DFT results

monoclinic AlGaHgSiAs₄ [Pc, monoclinic]
functional: r²SCAN+rVV10
compression modulus: 74 GPa

YBiCl6 [R3]
functional: PBEsol
compression modulus: 5 GPa

Mg2VIr3 [P4/mmm]
functional: r²SCAN
compression modulus: 189 GPa

K3C4S [P-3m1]
functional: r²SCAN+rVV10
compression modulus: 37 GPa

tetragonal Cu₃Ca₂O₄Cl₂ [I4/mmm, tetragonal]
functional: r²SCAN+U
compression modulus: 73 GPa

Sr3YO4 [I4/mmm]
functional: r²SCAN
compression modulus: 108 GPa

cubic TiNi₆O₈ [Fm3̄m, cubic]
functional: r²SCAN+U+rVV10
compression modulus: 182 GPa

tetragonal Ga₂BeGeN₄ [P4̄2m, tetragonal]
functional: r²SCAN
compression modulus: 202 GPa

ScPtAl [Pnma]
functional: r²SCAN
compression modulus: 136 GPa

monoclinic Cu₃GeO₄ [C2/m, monoclinic]
functional: r²SCAN
compression modulus: 133 GPa

tetragonal SnInTe₂ [P4/mmm, tetragonal]
functional: r²SCAN+rVV10
compression modulus: 47 GPa

TiNbS3 [P3m1]
functional: r²SCAN
compression modulus: 42 GPa

β-PbO
functional: r²SCAN
compression modulus: 20 GPa
experiment: bulk modulus = 22.7 GPa (massicot, single crystal, isothermal, single-crystal XRD compression)

hexagonal W₂Si₃As₃TeS₃ [P6̄, hexagonal]
functional: r²SCAN+rVV10
compression modulus: 41 GPa

ZrNb2C3 [C2/m]
functional: r²SCAN
compression modulus: 284 GPa

tetragonal Be₂Rh [I4/mmm, tetragonal]
functional: r²SCAN
compression modulus: 187 GPa